Calculated properties

Task: estimate the r2SCAN with half a core hole result for an O atom (neighbours Ga at 1.87 Å (which has 5 O), Zn at 1.92 Å (5 O), Ga at 1.93 Å (5 O)) in amorphous InGaZnO4 of low density (5.53 g/cm³) (defect-free, quenched sample 2, 1 eV broadening, energy scale calibrated to ZnO's measured peak) (remark: such values missed their lab check; a learned potential made the glass).
Answer: photon energy at which the O K-edge absorption cross section first reaches 0.25 Mb 532.44 eV, centroid energy of the O K-edge absorption spectrum between 528 and 548 eV 539.17 eV, O K-edge XAS peak position (1st of 3 peaks) 534.7 eV, position of the 2nd of 3 oxygen K-edge absorption peaks 539.2 eV and O K-edge XAS peak energy E_peak (3rd of 3) 545.3 eV